DFT results

NdOs2B2 in Fddd was studied in DFT-PBE, where its ΔH_f equals -0.42 eV/atom.
Within DFT-r2SCAN, monoclinic BeAlSiO4F in #9 is found to have a ΔH_f of -3.21 eV/atom.
tetragonal CrO(PO4) in #85 was studied in r²SCAN+U+rVV10, where its ΔH_f equals -2.07 eV/atom.
rhombohedral Na2Au3Cd14 in #166 was studied in DFT-r2SCAN, where its ΔH_f equals -0.14 eV/atom.
rhombohedral MoAl5 in #167 was studied in DFT-PBE, where its ΔH_f equals -0.23 eV/atom.
cubic ZnCoCr4O8 in #216 was studied in r²SCAN+U, where its ΔH_f equals -2.19 eV/atom.
Within DFT-HSE06, LaBN2 in I4/mcm is found to have a ΔH_f of -1.23 eV/atom.
FeTaO4 in C2/m was studied in DFT-r2SCAN, where its ΔH_f equals -2.47 eV/atom.
Within DFT-PBE, tetragonal In2ZrBr6 in #128 is found to have a ΔH_f of -1.12 eV/atom.
Within r²SCAN+U, trigonal NaVCl3 in #149 is found to have a ΔH_f of -1.77 eV/atom.
Within DFT-r2SCAN, rhombohedral Ca3Sc5N7 in #160 is found to have a ΔH_f of -1.62 eV/atom.
Experiment gives LiAlSi2O6 (α-spodumene, C2/c) a formation enthalpy of -3053.5 kJ/mol, or -3.1647 eV/atom (298.15 K). Within r²SCAN+D4, tetragonal LiAlSi2O6 in #122 is found to have a ΔH_f of -3.01 eV/atom.
monoclinic AgFeCrO5 in #15 was studied in r²SCAN+rVV10, where its ΔH_f equals -1.47 eV/atom.
cubic CsCdP in #198 was studied in r²SCAN+rVV10, where its ΔH_f equals -0.42 eV/atom.
Within r²SCAN+rVV10, trigonal PbBiTe4 in #164 is found to have a ΔH_f of -0.25 eV/atom.
Within r²SCAN+rVV10, Ti6Ni16Si7 G-phase is found to have a ΔH_f of -0.73 eV/atom.
Within DFT-HSE06, NaLa2NbO6 in P21/c is found to have a ΔH_f of -3.11 eV/atom.
Within DFT-r2SCAN, hexagonal YMn3NiB in #191 is found to have a ΔH_f of -0.23 eV/atom.
When CoP (Pnma) is measured, the formation enthalpy is -35 kcal/mol (298 K). MnP-type CoP (ISPIN = 1) was studied in DFT-r2SCAN, where its ΔH_f equals -0.50 eV/atom.
Within DFT-r2SCAN, hexagonal La3Ir2PtZn3 in #189 is found to have a ΔH_f of -0.77 eV/atom.
monoclinic NbSe2Br2 in #12 was studied in DFT-r2SCAN, where its ΔH_f equals -0.91 eV/atom.
triclinic TlMnO2 in #2 was studied in DFT-PBEsol, where its ΔH_f equals -1.25 eV/atom.
tetragonal RbK3S2 in #115 was studied in DFT-HSE06, where its ΔH_f equals -1.13 eV/atom.
trigonal Ti2CrC2N in #164 was studied in DFT-r2SCAN, where its ΔH_f equals -0.98 eV/atom.
Within DFT-r2SCAN, monoclinic Li4AlSbO6 in #5 is found to have a ΔH_f of -2.35 eV/atom.
Within DFT-r2SCAN, trigonal WReB7 in #164 is found to have a ΔH_f of -0.27 eV/atom.
Within DFT-PBE, Mn3GaAs in P4/nmm is found to have a ΔH_f of -0.12 eV/atom.
Within r²SCAN+rVV10, hexagonal BaMn(CO3)F2 in #176 is found to have a ΔH_f of -2.70 eV/atom.
Within DFT-r2SCAN, tetragonal Cs5CoCl5F3 in #99 is found to have a ΔH_f of -2.21 eV/atom.
Within r²SCAN+rVV10, monoclinic CsAlTi2O6 in #12 is found to have a ΔH_f of -3.21 eV/atom.
Within HSEsol, trigonal Cs2RbI3 in #164 is found to have a ΔH_f of -1.67 eV/atom.
Measurements on CrCl3 (phase not stated) find a formation enthalpy of -132 kcal/mol, or -1.43 eV/atom (298 K). hexagonal CrCl3 in #193 was studied in r²SCAN+U+rVV10, where its ΔH_f equals -1.38 eV/atom.